Simulation summary

1. Pd₂SeS₃ (space group P2₁, No. 4), (100)-oriented surface, 5.8 Å film: HSE06 electron affinity χ 4.38 eV
2. Sc5Al3 (space group I4/mmm), (100) surface, 4.3 Å film: HSE06 (remark: doubtful: it includes the strain energy of another functional's geometry) γ_surf 1.18 J m-2
3. BaIrRhB₂ (space group I-4m2, No. 119), (100)-oriented surface, 5.8 Å film: MS-B86bl density of states within about 0.2 eV of the Fermi energy 0.461 states/eV per atom
4. V₂Rh₃ (space group Immm, No. 71): HISS computed band gap E_g 0.00 eV
5. MgY₃Cu₈ (space group Cm, No. 8), neutral Vac_Cu defect (site 1 of 4), 36-atom cell: r2SCAN+D3(BJ)-ATM density of states within about 0.4 eV of the Fermi energy 0.581 states/eV per atom
6. Ti2RuRh (space group Fm-3m): r2SCAN a-axis lattice constant 6.150 Å
7. Ti₃NbN₄ (space group Pm-3m, No. 221): PBEsol density of states within about 0.4 eV of the Fermi energy 0.433 states/eV per atom
8. Mo₂Ni₁₁PdZn₂ (space group I4/mmm, No. 139): PBEsol heat of formation -0.13 eV/atom
9. Zr2PtPdGa2 (space group P-6m2), neutral Pt-on-Zr antisite, 36-atom cell: SG4 density of states within about 0.4 eV of the Fermi energy 0.605 states/eV per atom
10. TiNbCAs (space group P-6m2): PET-MAD-S 1.6 (machine-learned potential) elastic stiffness constant C44 154.0 GPa, ν_H 0.231, v_L (polycrystal) 7.010 km s⁻¹, polycrystalline transverse sound velocity 4.148 km s⁻¹, Debye temperature derived from elastic moduli 570.6 K
11. SrLaIr₂Ga₂ (space group P-3m1, No. 164), (11-20)-oriented surface, 4.3 Å film: vdW-DF-cx (remark: doubtful: it includes the strain energy of another functional's geometry) γ_surf 1.22 J m-2
12. Cu2P, (111) film, about 12 Å thick: HSE06 work function Φ 4.93 eV
13. Sr₄RhAg₂, film, in (110) orientation,, about 13 Å thick (on the ordered crystal's own axes), with Na for the outermost Sr: r2SCAN work function Φ 2.69 eV
14. Al4NPAs2 (space group Pmm2): r2SCAN heat of formation -0.70 eV/atom
15. Cs2CuMnCl6 (space group I4/mmm), (100) surface, 3.6 Å film: PBEsol+DMFT computed band gap E_g 1.06 eV
16. IrZnGa (space group P-62m, No. 189): PET-OMAD-S (machine-learned potential) Voigt–Reuss–Hill shear modulus 42.15 GPa, VRH-averaged elastic modulus E 116.6 GPa, elastic stiffness constant C11 239.3 GPa, elastic stiffness constant C12 172.5 GPa, elastic stiffness constant C13 129.1 GPa, elastic stiffness constant C33 188.7 GPa
17. TlPS₃ (space group Immm, No. 71), (110)-oriented surface, 15.4 Å film: PBEsol IP 5.67 eV
18. NbCu₂ (space group P6₃/mmc, No. 194): PBEsol (remark: without LO-TO splitting) highest-frequency Γ mode without LO–TO splitting 348 cm^-1
19. BaCrS2 (space group P4/nmm), (100) surface, 9.1 Å film: r2SCAN density of states within about 0.2 eV of the Fermi energy 0.346 states/eV per atom, spin polarisation of the electronic states near the Fermi level 100 %, largest on-site spin moment 3.797 Bohr magnetons
20. 1T-TiSe₂ (space group P-3m1, No. 164), Co_Ti defect, 1 in 9: SevenNet-l3i5 (machine-learned potential) (remark: doubtful: it includes the strain energy of another functional's geometry) substitution energy 2.91 eV
21. VCoSi (space group P-62m, No. 189), neutral vanadium-on-cobalt antisite defect, 27-atom cell: PBEsol (remark: doubtful) net magnetic moment of the simulation cell (spin only) 0.001 Bohr magnetons
22. SrSc₂O₄ (space group Cmcm, No. 63), neutral Vac_O defect (next to 4 Sc), 42-atom cell, from the pure elements: SevenNet-0 (machine-learned potential) ΔE_f 7.19 eV
23. LaYAg₂ (space group Fm-3m, No. 225), (110)-oriented surface, 7.8 Å film: LDA computed band gap E_g 0.00 eV
24. HgZn4SeTe4 (space group Cm), (010) surface, 4.3 Å film: r2SCAN+rVV10 electron affinity χ 3.25 eV
25. Zr₄NiCu (space group I422, No. 97), neutral Zr_Ni defect, 24-atom cell, from the pure elements: PBEsol ΔE_f 1.96 eV
26. Mo5S3Se7 (space group Cm): PET-OMAD-S+D3(BJ) (machine-learned potential) heat of formation -0.81 eV/atom
27. Mo₂SSe₃ (space group Pmc2₁, No. 26), nanosheet, 1 layer: HSE06+D3 computed direct gap E_g,dir 2.097 eV
28. Mg₂AgAlS₄ (space group I-42m, No. 121): PBEsol+D3(BJ) effective mass of electrons 0.22 m_0
29. Sr₃CaZn₂ (space group P4/mmm, No. 123): PBEsol heat of formation -0.10 eV/atom
30. RuRh2Co (space group R-3m), (11-20) surface, 5.3 Å film: r2SCAN density of states within about 0.2 eV of the Fermi energy 1.302 states/eV per atom, spin polarisation of the electronic states near the Fermi level -8.45 %, largest on-site spin moment 2.203 Bohr magnetons
31. TiNb₂C₂ (space group C2/c, No. 15): rev-vdW-DF2 density of states within about 0.4 eV of the Fermi energy 0.523 states/eV per atom
32. MgCdTe₂ (space group R3m, No. 160), (11-20)-oriented surface, 4.6 Å film: PBEsol electron affinity χ 3.26 eV